Simulation summary

O8TiZn6 [Fm-3m, cubic], uniaxially strained by -1.5% along [111] by WC → volume 10.3 Å³/atom